{"compound": "otherwise H-passivated Si(001)-(2×1) surface", "system": "band of the symmetric Si-H stretch of SiH3 bonded to Ge (one mode per cell) at the reacting site after the step Si2H6(g) → SiH3* + SiH3* (at the two atoms of one dimer (bare Si and bare Ge)), 2.4 nm² cell", "method": "rev-vdW-DF2", "remark": "the product may have lower forms", "mean length of the stretching bonds [Å]": 1.496}
{"compound": "rhombohedral BaTiO3", "system": "substitutional La impurity at the Ti site", "method": "DD-RSH-CAM", "remark": "a lower state may be missing; this method missed its lab check on levels", "zero phonon line (electron capture at charge 0) [eV]": 4.00, "relaxation energy (electron capture at charge 0) [eV]": 1.34, "mean phonon energy (electron capture at charge 0) [meV]": 53, "lower bound on the Huang Rhys factor (electron capture at charge 0)": 25.5, "classical barrier to nonradiative capture (electron capture at charge 0) [eV]": 1.31, "emission peak if radiative (electron capture at charge 0) [eV]": 2.65}